First-principles data

* 4H-SiC (space group P6₃mc) in which Al replaces 2.78% of the C atoms (1.3×10²¹ cm⁻³), uncharged dopants in a regular array, each on a quasi-cubic site next to 4 silicon atoms, r2SCAN lattice as before doping, 3m symmetry at the dopant, SOC ignored: HSE06 on r²SCAN geometries (remark: not checked against measurements; another form is close in energy, and other methods may prefer it) calculated mean energy of the third-lowest minority-spin impurity band in the gap (above the valence band edge) 2.17 eV, calculated bottom of the third-lowest minority-spin impurity band in the gap (above the valence band edge) 2.10 eV, calculated top of the third-lowest minority-spin impurity band in the gap (above the valence band edge) 2.35 eV, filling of the third-lowest minority-spin impurity band in the gap 25 %, share on Al of the third-lowest minority-spin impurity band in the gap 20 %, share on Al's neighbors of the third-lowest minority-spin impurity band in the gap 32 %
* 4H-SiC (P63mc) with Bi on 6.25% of the C sites (3.0×10²¹ cm⁻³), periodic array of neutral dopants, site beside 4 Si (hexagonal), at the undoped r2SCAN lattice, site symmetry 3m, no spin-orbit coupling: TASK on r²SCAN geometries (remark: not checked against measurements; another form is close in energy, and other methods may prefer it; the valence band edge is ill-defined) calculated mean energy of the third-lowest minority-spin impurity band in the gap (above the valence band edge) 2.00 eV, calculated bottom of the third-lowest minority-spin impurity band in the gap (above the valence band edge) 1.76 eV, calculated top of the third-lowest minority-spin impurity band in the gap (above the valence band edge) 2.52 eV, filling of the third-lowest minority-spin impurity band in the gap 29 %, share on Bi of the third-lowest minority-spin impurity band in the gap 34 %, share on Bi's neighbors of the third-lowest minority-spin impurity band in the gap 22 %